DFT results

We ran PBEsol on Ga₃Lu (space group Pm3̄m) (remark: doubtful) and found that its density of states within about 0.4 eV of the Fermi level is 0.307 states/eV per atom.

We ran r²SCAN on the v(Pt) (q = 0) defect (10-fold site) in Pt₂NbSi₃ (space group Pmc2₁) (simulation box of 24 atoms) and found that its density of states within about 0.4 eV of the Fermi level is 0.341 states/eV per atom.

We ran PBE+D3(BJ) on the v(Te) (q = 0) defect (next to 3 Nb) in WNbS₂Te₂ (space group P3m1) (simulation box of 24 atoms) (remark: doubtful) and found that its density of states within about 0.4 eV of the Fermi level is 0.284 states/eV per atom.

When a neutral O interstitial in NbWMoSi6 (space group Fmm2) (27-atom cell) is calculated with PBE, the density of states within about 0.4 eV of the Fermi level is 0.239 states/eV per atom.

When Al₄TaTi (space group Amm2) is calculated with PBE, the density of states within about 0.4 eV of the Fermi level is 0.424 states/eV per atom.

We ran PBEsol on Co substituting for Fe in C15 ZrFe2 (space group Fd-3m) (1 in 16) and found that its density of states within about 0.4 eV of the Fermi level is 0.944 states/eV per atom, its spin polarisation near the Fermi level is -18.75 %, its net spin moment of the cell is 23.81 μB and its largest spin moment on one atom is 1.827 μB.

We ran PBEsol on Ti₃WO₈ (space group Cmmm) (remark: doubtful) and found that its density of states within about 0.4 eV of the Fermi level is 0.486 states/eV per atom.

When the Hᵢ (q = 0) defect in S-phase Al₂CuMg (simulation box of 32 atoms) is calculated with r2SCAN+rVV10, the density of states within about 0.4 eV of the Fermi level is 0.240 states/eV per atom.